Simulation summary

Crystal, Symmetry, System, Method, ⟨d(N–Ga)⟩ over 2 Ga neighbors of the defect N [angstrom]
InGaZnO4 (indium gallium zinc oxide), "P2/m, no. 10", "N_O-V_O complex, row-ordered Ga/Zn, charge state -1, C1 symmetry", RPBE at r2SCAN's lattice, 1.875